r²SCAN predicts that Sc4Si (space group P-421c) has a formation energy of -0.3 eV per atom. r²SCAN predicts that Pt (space group Fm-3m) has a formation energy of 0.0 eV per atom. r2SCAN+U gives Cu2ZnMnIn2O6 (space group Pm) a formation energy of -1.6 eV per atom. r²SCAN gives U3N5 (space group R-3m) a formation energy of -1.6 eV per atom. r²SCAN gives InAlO (space group Pm) a formation energy of -1.8 eV per atom. r2SCAN+rVV10 gives Ni3GeS5 (space group P21/m) a formation energy of -0.4 eV per atom. r²SCAN gives GeIr2O7 (space group C2221) a formation energy of -1.1 eV per atom. r²SCAN gives Sr3SnO4 (space group Pa-3) a formation energy of -2.6 eV per atom. r²SCAN gives Lu4TiN5 (space group I4/m) a formation energy of -2.0 eV per atom. r²SCAN predicts that Sr3PbO (space group P63/mmc) has a formation energy of -1.6 eV per atom. r2SCAN+rVV10 gives RhAs4 (space group P1) a formation energy of -0.3 eV per atom. r2SCAN+rVV10 predicts that VCu3P2 (space group P-4m2) has a formation energy of -0.3 eV per atom.